Calculated properties

crystal	space group	case	method	theoretical electronic band gap [eV]
Ga3PAsSb	P3m1	(11-20) surface, 6.1 Å film	DFT-PBEsol	0.2
cubic dilithium sulfide(110) surface	-	6.1-Å-thick slab	DFT-r2SCAN	3.7